DFT results

Task: estimate the DFT (r2SCAN) result for CaNi2InZn2 (P-3m1).
Answer: lowest Γ-point phonon frequency excluding acoustic modes (imaginary reported as negative) 95.81 cm-1

Q: What does DFT (r2SCAN) give for FrTlI2 (R-3m)?
A: The average volume per atom is 52.4 Å³/atom.

Q: What does DFT (r2SCAN) give for Cu2AgAl3S6 (C2)?
A: The direction-averaged optical dielectric constant is 5.772 and the static refractive index n(0) averaged over directions is 2.403.

Task: estimate the HSE06+D3(BJ) result for Sc4O4I3Br (Cm).
Answer: direction-averaged hole mass mh (harmonic mean) 0.624 m_e, polycrystalline shear modulus in the Voigt-Reuss-Hill approximation 23.60 GPa, Young's modulus E in the Hill approximation 59.79 GPa, max. Γ phonon freq. (computed cell) 599.9 cm-1 and Poisson's ratio from the Hill-averaged bulk and shear moduli 0.267

Task: estimate the DD-r²SCANH result for Na2Li4AsSb (Pmm2).
Answer: theoretical band gap 1.39 eV

Task: estimate the PET-MAD-S 1.6 (machine-learned potential) result for TiIrCu4 (F-43m).
Answer: B0 184 GPa

Task: estimate the DFT-LDA result for Sr3CaMg2 (P4/mmm).
Answer: N(E) within ~0.2 eV of EF 0.996 states/eV per atom

Q: What does DFT (r2SCAN) give for Sc2SnSe2S2 (Cm)?
A: The mean Se–neighbor distance (4 nearest neighbors) is 2.797 Å and the mean S–neighbor distance (4 nearest neighbors) is 2.676 Å.